Calculated properties

Task: estimate the r2SCAN+rVV10 result for monoclinic Cd(O2)Cl2 (C2/m).
Answer: mean Bader basin volume (Cd) 15.7 Å³, mean Bader basin volume (Cl) 28.9 Å³ and mean Bader basin volume (O) 16.5 Å³

Q: What does DFT (r2SCAN) give for stannite Cu2BeSnS4?
A: The mean Bader basin volume (Cu) is 13.5 Å³, the mean Bader basin volume (Be) is 2.1 Å³, the mean Bader basin volume (Sn) is 18.2 Å³ and the mean Bader basin volume (S) is 24.8 Å³.

Q: What does DFT (r2SCAN) give for tetragonal MnGa5 (I4/mcm)?
A: The mean Bader basin volume (Mn) is 12.8 Å³ and the mean Bader basin volume (Ga) is 17.7 Å³.

Q: What does DFT (r2SCAN) give for tetragonal Sc2MoIr5B2 (P4/mbm)?
A: The mean Bader basin volume (Sc) is 9.5 Å³, the mean Bader basin volume (Mo) is 13.4 Å³, the mean Bader basin volume (Ir) is 18.4 Å³ and the mean Bader basin volume (B) is 6.7 Å³.

Task: estimate the DFT (r2SCAN) result for cubic Bi3Pt3O11 (Pn-3).
Answer: mean Bader basin volume (Bi) 17.0 Å³, mean Bader basin volume (Pt) 12.0 Å³ and mean Bader basin volume (O) 11.0 Å³

Task: estimate the r2SCAN+rVV10 result for monoclinic C7H12Cl6N6O6 (C2).
Answer: mean Bader basin volume (C) 5.0 Å³, mean Bader basin volume (H) 2.2 Å³, mean Bader basin volume (O) 17.0 Å³, mean Bader basin volume (N) 15.1 Å³ and mean Bader basin volume (Cl) 28.5 Å³

Q: What does DFT (r2SCAN) give for orthorhombic CaTa2N4 (Cmcm)?
A: The mean Bader basin volume (Ca) is 11.1 Å³, the mean Bader basin volume (Ta) is 9.9 Å³ and the mean Bader basin volume (N) is 13.1 Å³.

Task: estimate the r2SCAN+rVV10 result for tetragonal BaSnTe2F (P4/nmm).
Answer: mean Bader basin volume (Ba) 25.1 Å³, mean Bader basin volume (Sn) 24.1 Å³, mean Bader basin volume (Te) 40.7 Å³ and mean Bader basin volume (F) 14.9 Å³

Q: What does DFT (r2SCAN) give for orthorhombic LiPdGeO4 (Imma)?
A: The mean Bader basin volume (Li) is 3.4 Å³, the mean Bader basin volume (Pd) is 12.9 Å³, the mean Bader basin volume (Ge) is 6.2 Å³ and the mean Bader basin volume (O) is 13.2 Å³.

Q: What does DFT (r2SCAN) give for IrB (Cmcm)?
A: The mean Bader basin volume (Ir) is 17.1 Å³ and the mean Bader basin volume (B) is 5.9 Å³.

Task: estimate the DFT (r2SCAN) result for orthorhombic MgNiCu14 (Amm2).
Answer: mean Bader basin volume (Mg) 4.9 Å³, mean Bader basin volume (Ni) 13.3 Å³ and mean Bader basin volume (Cu) 12.0 Å³

Task: estimate the DFT (r2SCAN) result for tetragonal LaPt2CuAl (I-4m2).
Answer: mean Bader basin volume (La) 20.5 Å³, mean Bader basin volume (Pt) 26.9 Å³, mean Bader basin volume (Cu) 13.7 Å³ and mean Bader basin volume (Al) 7.4 Å³

Q: What does DFT (r2SCAN) give for orthorhombic TiFe2Pt3 (Pmmm)?
A: The mean Bader basin volume (Ti) is 9.2 Å³, the mean Bader basin volume (Fe) is 10.4 Å³ and the mean Bader basin volume (Pt) is 18.6 Å³.

Q: What does DFT (r2SCAN) give for tetragonal LaRhSi3 (I4mm)?
A: The mean Bader basin volume (La) is 20.3 Å³, the mean Bader basin volume (Rh) is 20.9 Å³ and the mean Bader basin volume (Si) is 16.3 Å³.

Q: What does DFT (r2SCAN) give for Ni8Zn2Sn (C2/m)?
A: The mean Bader basin volume (Ni) is 11.4 Å³, the mean Bader basin volume (Zn) is 10.9 Å³ and the mean Bader basin volume (Sn) is 14.7 Å³.

Q: What does DFT (r2SCAN) give for tetragonal SrIrIn5 (P4/mmm)?
A: The mean Bader basin volume (Sr) is 18.4 Å³, the mean Bader basin volume (Ir) is 25.7 Å³ and the mean Bader basin volume (In) is 25.4 Å³.

Q: What does DFT (r2SCAN) give for Mg2Co (Fddd)?
A: The mean Bader basin volume (Mg) is 7.9 Å³ and the mean Bader basin volume (Co) is 35.5 Å³.

Q: What does DFT (r2SCAN) give for hexagonal Sc6NiSe2 (P-62m)?
A: The mean Bader basin volume (Sc) is 14.3 Å³, the mean Bader basin volume (Ni) is 31.7 Å³ and the mean Bader basin volume (Se) is 29.3 Å³.

Q: What does DFT (r2SCAN) give for monoclinic SrP2O6 (P2_1/c)?
A: The mean Bader basin volume (Sr) is 17.5 Å³, the mean Bader basin volume (P) is 2.9 Å³ and the mean Bader basin volume (O) is 17.1 Å³.

Task: estimate the DFT (r2SCAN) result for tetragonal YZrPd6 (P4/mmm).
Answer: mean Bader basin volume (Y) 13.2 Å³, mean Bader basin volume (Zr) 12.5 Å³ and mean Bader basin volume (Pd) 17.8 Å³

Q: What does DFT (r2SCAN) give for monoclinic Ag3GeCl2F6 (C2/m)?
A: The mean Bader basin volume (Ag) is 18.2 Å³, the mean Bader basin volume (Ge) is 5.5 Å³, the mean Bader basin volume (Cl) is 24.8 Å³ and the mean Bader basin volume (F) is 13.6 Å³.

Q: What does DFT (r2SCAN) give for rhombohedral Ba3Pt7Cu2 (R-3m)?
A: The mean Bader basin volume (Ba) is 21.9 Å³, the mean Bader basin volume (Pt) is 20.8 Å³ and the mean Bader basin volume (Cu) is 12.3 Å³.

Task: estimate the r2SCAN+rVV10 result for orthorhombic SeS (Fddd).
Answer: mean Bader basin volume (Se) 32.6 Å³ and mean Bader basin volume (S) 29.5 Å³

Q: What does DFT (r2SCAN) give for Ba3ZnIn4 (Pmmn)?
A: The mean Bader basin volume (Ba) is 32.6 Å³, the mean Bader basin volume (Zn) is 23.6 Å³ and the mean Bader basin volume (In) is 39.3 Å³.